Calculated properties

Compound; Space group; Case; Functional; Remark; d_min(Ru–Ru) at peak stress (neighbor pairs of the unstrained lattice) [Å]; Maximum Ru-Ru distance at maximum stress among pairs that are neighbors at zero strain [Å]
Ru; Fm-3m; in shear on (110) along [1-10], other stresses relaxed; DFT (r2SCAN); past the first instability in r2SCAN; 2.55; 2.90